- low-density a-InGaZnO4 (ρ = 5.53 g/cm³), In atom (bonded to 5 O; to 6 O without the defect; 2.70 Å from the defect) at an O vacancy (charge 0; the missing O was bonded to 2 In and 1 Ga; nearest metals Ga at 1.8 Å, In at 1.8 Å, In at 2.7 Å, Ga at 2.9 Å and Zn at 3.3 Å): LAK on r2SCAN geometries (remark: such values missed their lab check, which had only other elements; a learned potential made the glass) ¹¹⁵In nuclear quadrupole coupling constant (C_Q) 233 MHz
- monoclinic MoAl4 (space group Cm, monoclinic): rev-vdW-DF2 (remark: not checked against measurements) free energy of formation at 200 °C from harmonic phonons -0.225 eV per atom, free energy of formation at 300 °C from harmonic phonons -0.221 eV per atom, free energy of formation at 400 °C from harmonic phonons -0.217 eV per atom
- quartz (SiO2) (space group P3_221, trigonal), complex of a Hf-on-Si substitution and interstitial O (Hf_Si–O_i), charge -2, atom: O with 1 Si at 1.70 Å and 1 Hf at 2.01 Å, part of the defect: HSE06 ΔSCF on r2SCAN geometries (remark: such values missed their lab check) E_B(O 1s) − E_B(O 1s, perfect crystal) -4.42 eV
- HfF4(100), reaction Hf* + 4 F* + 2 CH4(g) → Hf vacancy + HfF2(CH3)2(g) + 2 HF(g) at a top Hf atom (originally bonded to 6 F), 1.52 nm² cell: HSE06-D3(BJ)//r2SCAN+rVV10 (remark: r2SCAN+rVV10 missed its lab check on which materials etch) ΔE_overall per atom removed 7.67 eV
- surface-bound CH3N(CH2)CH3 on aluminum-terminated Al3Ti(110): optB88-vdW//rev-vdW-DF2 (remark: the same calculation in rev-vdW-DF2 missed its lab check) formation energy E_f with respect to gaseous CH4, NH3 and H2 1.93 eV
- reaction Ni(Cp)* + H* → Ni* + CpH* on Si-terminated NiSi2(111): RPBE//rev-vdW-DF2 (remark: this method puts whole depositions too far uphill) ΔE_r (each adsorbed species calculated separately) -0.07 eV
- gas-phase dissociative ionization e⁻ + InMe(OH) → InMe + OH⁺ + 2 e⁻: ωB97M-V//ωB97X-D3(BJ) (remark: not checked against measurements) E_th (thermochemical, 0 K) 15.41 eV
- amorphous Ta2O5, reaction Ta-O + HF → Ta-F + H-O of one molecule with one Ta-O bond, at one 2.06 Å bond picked for a low transition state, with the attacked Ta bonded to 5 O, and the leaving O to 2 Ta at an angle of 139° to the bond: rev-vdW-DF2 on r2SCAN+rVV10 geometries (remark: barely checked against measurements; a learned potential made the glass; other bonds change too; probably about 0.2 eV too low, to judge by coupled cluster on molecules; the search is unsure in glasses with a metal; includes the molecule's move from another atom, where it may react more easily; next to no barrier is left with zero-point energy; the attacked bond doesn't fully break) transition-state energy above the molecule's lowest state beside the bond 0.04 eV
- TeO2⁺ formation from gas-phase TeO3 (e⁻ + TeO3 → TeO2⁺ + O + 2e⁻): B2GP-PLYP-D3(BJ)//ωB97X-D3(BJ) (remark: not checked against measurements) E_th (thermochemical, 0 K) 12.61 eV
- the aqueous cleavage of the Si-Br bond of SiH2(SiH3)-Br (a cluster model of silicon after a halogen's etch) by HF, 3 further explicit waters, etchant at 1 mol/L, an alternative to the lowest path found, direct path with no adduct: r2SCAN-D4/SMD//B3LYP-D4 (remark: this method missed its lab check) overall free-energy barrier ΔG‡ (25 °C, largest climb from the reactants or any earlier minimum) 30.4 kJ/mol
- amorphous InGaZnO_x (In/Ga/Zn molar ratio 2/2/1), O atom (bonded to 3 Ga at 1.83 to 1.89 Å), undefected host, quenched structure no. 2: r2SCAN with semicore states (remark: such values missed their lab check; a learned potential made the glass) nuclear quadrupole coupling constant C_Q of ¹⁷O 5.21 MHz
- clean Si(001)-2×1, strained by −1.5% in its plane, reaction P (adatom) + Si (top layer) → P (top layer) + Si (adatom) (an adatom's exchange into the top layer), 2.29 nm² cell: HSE06-D3(BJ)//r2SCAN+rVV10 (remark: not checked against measurements; its electronic state is in doubt) energy of the products relative to the reactants 0.19 eV
- the gas-phase ligand exchange SiF4 + SiH3N(CH3)2 → SiF3N(CH3)2 + SiH3F: ωB97X-D3(BJ) d(Si-F) for the reacting bond of reactant 1 1.57 Å, BO_Mayer(Si–F) of the reacting bond in reactant 1 1.20, q_Hirshfeld(Si) in the first reactant 0.69 e, bond distance d(Si–N) (reactant 2, reacting bond) 1.72 Å, Mayer bond order of the second reactant's reacting silicon–nitrogen bond 1.11, silicon partial charge in reactant 2 (Hirshfeld scheme) 0.34 e
- AlH2Cp adsorbed on Al/Sc-terminated Al3Sc(111): r2SCAN+rVV10//rev-vdW-DF2 (remark: the same calculation in rev-vdW-DF2 missed its lab check on binding energies; some starts fell apart, so it may be short-lived) harmonic free energy of adsorption at 10 Pa and 200 °C -0.54 eV, harmonic free energy of adsorption at 10 Pa and 300 °C -0.26 eV, harmonic free energy of adsorption at 10 Pa and 400 °C 0.01 eV
- alpha-Al2O3 (space group R-3c, rhombohedral), complex of a Cl-on-O substitution and an Al-site vacancy (Cl_O–V_Al), charge +1, spin 1/2, about C1 symmetry, nucleus: Al with 5 O at 1.77 to 2.05 Å and 1 Cl at 2.57 Å, 4.8 Å from the atom with the most spin: DFT-HSE06 (remark: the ground state is unsure; the isotropic part lacks core polarization) smallest-magnitude principal value of the ²⁷Al hyperfine tensor -3.74 MHz, intermediate-magnitude principal value of the ²⁷Al hyperfine tensor -5.79 MHz, aluminum-27 A-tensor principal value with the largest magnitude -5.93 MHz
- hydroxylated m-HfO2(-111) with 2.3 terminal and 2.3 bridging OH groups per nm², band of the skeletal bend at C bonded to two C and N (mixed with the bend of CH bonded to two C; the highest in wavenumber of 4 such; one mode per cell) at the reacting site after the step OH* + aniline → NHPh* + H2O, 1.3 nm² surface cell: DFT-PBEsol (remark: such values missed their lab check in r2SCAN+rVV10; the product may have lower forms) ν̃_harm 745 cm⁻¹
- aluminum film strained to the in-plane lattice constant of bare TiC(100): r2SCAN+rVV10 (remark: this method missed its lab check on wetting) film growth energy per atom for ML 1 with unstrained bulk metal as the reference (negative sign = wetting) -0.29 eV, incremental formation energy per atom of layer 2 vs. unstrained bulk metal -0.12 eV, incremental formation energy per atom of layer 3 vs. unstrained bulk metal 0.31 eV, difference in surface energy between the 1 ML-covered and clean substrate, film atoms referenced to the bulk metal -0.50 J m-2, energy released per atom on forming the first monolayer from free gas-phase atoms (positive if exothermic) 4.03 eV
- gas-phase dissociation SiHMe(OEt)⁻ → SiHMe⁻ + OEt: ωB97M-V//ωB97X-D3(BJ) (remark: not checked against measurements; a structure keeps a stray imaginary mode) energy of dissociation at 0 K 4.12 eV
- diamond cubic Si (space group Fd-3m), Bi on Si's site next to interstitial Si, charge -1, Cs symmetry, atom: the defect's Si, with 4 Si and 1 Bi as neighbours: RPBE at r2SCAN's lattice (remark: further local modes may be missing) highest local vibrational mode (LVM) frequency with only this atom allowed to move (64-site supercell, single-k-point sampling) 368 cm⁻¹
- Mn/1T-HfSe2 monolayer with one upper-face Se monovacancy (one Mn atom, no substrate): HSE06+rVV10 on r2SCAN+rVV10 geometries (remark: the same calculation in r2SCAN+rVV10 missed its lab check) adsorption energy at the most stable site, relative to the isolated atom (positive = bound) 2.29 eV, energy of the transition state for crossing the sheet, with the free atom as zero -0.61 eV, ΔE at the most stable site, relative to an adatom on the defect-free sheet -0.62 eV, energy at the top of the pass-through path measured from the adatom state on the pristine monolayer 1.06 eV
- CaTiO3 perovskite (1 Ga replacing Ti, 1 H interstitial, 8-f.u. cell), lowest-energy configuration found, zero stress, space group P1, pseudocubic axes with a ≤ b ≤ c: DFT-PBEsol (remark: not checked against measurements; the cell is polar, so this may be a frozen ferroelectric's response; includes local shifts around the defects) ionic contribution to the polarization based on formal charges 6.1 μC/cm²
- indium gallium oxide (amorphous, 1 In per 5 Ga), In atom (neighbours O at 2.10, 2.11, 2.17, 2.22, 2.24 and 2.39 Å; nearest metal Ga at 2.88 Å; 4.55 Å from the defect) at an O vacancy (charge +1; the missing O was bonded to 1 In and 2 Ga; nearest metals Ga at 2.1 Å, In at 2.1 Å, Ga at 2.6 Å, Ga at 2.9 Å and Ga at 3.4 Å): DFT-r2SCAN (remark: a learned potential made the glass; it may ionize in a larger cell; this form is never the stable one in HSE06) integrated s spin density within the atom's PAW sphere 0.006 electrons, p spin population ρ_p inside the atom's PAW sphere 0.000 electrons, on-site d spin population (PAW sphere) 0.000 electrons
- MnP-type NiSi (space group Pnma), Al on Si's site: DFT-PBEsol (remark: not checked against measurements) lowest principal elastic dipole moment (positive sign: defect expands the lattice) 1.4 eV, intermediate eigenvalue of the elastic dipole tensor (positive for lattice expansion) 2.1 eV, highest principal component of the elastic dipole tensor, P_max (positive for expansion of the host) 2.2 eV
- cubic MgO (space group Fm-3m, cubic), (311) surface plane, O atom 0.66 Å below the topmost atom on the Mg-terminated side of a relaxed 16.4 Å thick (1×1) slab, other side O-terminated, cleaved between planes 0.63 Å apart: DFT-r2SCAN (remark: may depend on the slab's thickness) outward relaxation relative to the bulk-terminated position -0.01 Å, lateral displacement relative to the bulk-terminated position 0.04 Å, QTAIM atomic charge -1.80 e, shortest oxygen-magnesium distance 1.995 Å, magnetic moment on the atom 0.00 μ_B